DFT results

acetic acid adsorbed on Si(111), with one CH3 on each top Si atom (coverage 0.87 per nm², intact) was studied in r2SCAN+rVV10 (remark: not checked against measurements), where its electronic adsorption energy ΔE_ads, exothermic negative equals -0.28 eV.

Si(OEt)4 adsorbed on hydroxylated bixbyite Y2O3(111), with 3.1 bridging OH per nm² (coverage 0.52 per nm², intact) was studied in RPBE-D3//r2SCAN+rVV10 (remark: not checked against measurements), where its electronic adsorption energy ΔE_ads, exothermic negative equals -1.95 eV.

Within r2SCAN+rVV10, tricarbonyl(2,3-dimethylbutadiene)ruthenium adsorbed on bare α-MoO3(010) (coverage 0.77 per nm², intact) (remark: not checked against measurements; the gap nearly closes, so it's sensitive to the cell and method) is found to have an electronic adsorption energy ΔE_ads, exothermic negative of -0.65 eV.

SiMe3Cl adsorbed on bare monoclinic HfO2(-111) (coverage 0.76 per nm², intact) was studied in ωB97M-V//r2SCAN+rVV10 (remark: not checked against measurements; at best metastable, as a reacted form is lower in r2SCAN+rVV10), where its electronic adsorption energy ΔE_ads, exothermic negative equals -0.92 eV.

Within r2SCAN+rVV10, CO on unpassivated, bare Ir(111) (coverage 0.98 per nm², intact) (remark: this method missed its lab check) is found to have an electronic adsorption energy ΔE_ads, exothermic negative of -2.30 eV.

Co(CO)3(NO)-adsorbed hydroxylated m-ZrO2 (-111) surface, 4.5 bridging OH groups/nm² (coverage 0.75 per nm², intact) was studied in ωB97M-V//r2SCAN+rVV10 (remark: not checked against measurements), where its electronic adsorption energy ΔE_ads, exothermic negative equals -0.65 eV.

Within RPBE//rev-vdW-DF2, CHCCCH adsorbed on Si-terminated IrSi(011) (axes b < a < c) (remark: the same calculation in rev-vdW-DF2 missed its lab check) is found to have an adsorbate binding energy (negative = attractive) of -2.00 eV and an E_form using CH4 gas and H2 gas as references of 7.01 eV.

AlMe2Cl adsorbed on diamond(111), with one H on each top C atom (coverage 1.14 per nm², intact) was studied in RPBE-D3//r2SCAN+rVV10 (remark: not checked against measurements; counts from the monomer, though the vapour can be largely dimers), where its electronic adsorption energy ΔE_ads, exothermic negative equals -0.43 eV.

Within r2SCAN+rVV10, 2,2,6,6-tetramethyl-3,5-heptanedione (enol) adsorbed on amorphous Si3N4 with 4.3 NH2 and 4.3 NH per nm² (coverage 0.43 per nm², intact) (remark: not checked against measurements; one small patch, and a learned potential made the glass; the surface is metastable, as it has a lower form; at best metastable, as a reacted form is lower in r2SCAN+rVV10) is found to have an electronic adsorption energy ΔE_ads, exothermic negative of -0.86 eV.

Within r2SCAN+rVV10//rev-vdW-DF2, Al(CH3)2Cl on Al-terminated θ-CuAl2(001) (remark: the same calculation in rev-vdW-DF2 missed its lab check) is found to have an adsorbate binding energy (negative = attractive) of -1.44 eV and an E_form using solid Al and CH4, HCl and H2 gases as references of -1.22 eV.

Within ωB97M-V//r2SCAN+rVV10, trisilylamine adsorbed on a free monolayer of h-BN (coverage 0.74 per nm², intact) (remark: not checked against measurements) is found to have an electronic adsorption energy ΔE_ads, exothermic negative of -0.61 eV.

Si(OEt)4 adsorbed on 4H-SiC(0001), with one H on each top Si atom (coverage 0.64 per nm², intact) was studied in rev-vdW-DF2//r2SCAN+rVV10 (remark: not checked against measurements), where its electronic adsorption energy ΔE_ads, exothermic negative equals -0.54 eV.

C2H4 adsorbed on Cu(111) was studied in optB88-vdW//rev-vdW-DF2 (remark: the same calculation in rev-vdW-DF2 missed its lab check), where its adsorbate binding energy (negative = attractive) equals -0.43 eV and its E_form using CH4 gas and H2 gas as references equals 1.89 eV.

AlCl3(ads) on bare β-phase Mo2N(001) (coverage 0.69 per nm², intact) was studied in vdW-DF2 (remark: the same calculation in r2SCAN+rVV10 missed its lab check; counts from the monomer, though the vapour can be largely dimers; the surface is metastable, as it has a lower form), where its electronic adsorption energy ΔE_ads, exothermic negative equals -2.12 eV.

Within rev-vdW-DF2//r2SCAN+rVV10, SiCl4 adsorbed on the fluorinated α-Al2O3(0001) surface with a bridging F density of 15.3 nm⁻² (coverage 0.73 per nm², intact) (remark: not checked against measurements) is found to have an electronic adsorption energy ΔE_ads, exothermic negative of -0.28 eV.

Within rev-vdW-DF2, MoOBr4(ads) on Mo(321) (remark: this method missed its lab check; some starts fell apart, so it may be short-lived) is found to have an adsorbate binding energy (negative = attractive) of -6.60 eV and an E_form using solid Mo and HBr, H2O and H2 gases as references of -7.64 eV.